Computed values

isolated copper adatom on the (110) surface of tantalum subjected to 1.5% tensile biaxial strain by r2SCAN+rVV10 -> distance to the nearest Ta atom (at its lowest site) 2.56 Å, height above the clean surface's outermost atom (at its lowest site) 1.86 Å, Bader charge (at its lowest site) -0.47 e, magnitude of its Hirshfeld spin moment (at its lowest site) 0.00 μB